Simulation summary

crystal  functional  remark  p-SBH [eV]
Rh3Pd on amorphous Al2O3  r2SCAN with HSE06 band edges  a learned potential made the glass; doubtful  3.561
a-ZrO₂ with a crystalline Nb₃Al overlayer, with 2 interfacial O atoms per nm²  r2SCAN with HSE06 band edges  a learned potential made the glass; doubtful  4.104
a-ZrO₂ with a crystalline Al₃V overlayer, with 4.5 interfacial O atoms per nm²  r2SCAN with HSE06 band edges  a learned potential made the glass; doubtful  4.16
a-ZrO₂ with an AuZr overlayer  r2SCAN with HSE06 band edges  a learned potential made the glass; doubtful  4.194